Simulation summary

r²SCAN gives cobalt impurity at the CSL Σ7 (21-30)[0001] symmetric tilt boundary in close-packed hexagonal ruthenium (areal solute density 1/0.61 nm⁻²) (remark: not checked against measurements; the host has moments that may be an artifact) a free-surface segregation energy from a substitutional site in bulk Ru (negative if bound) (solute at its most stable site on either fracture surface) of -0.98 eV.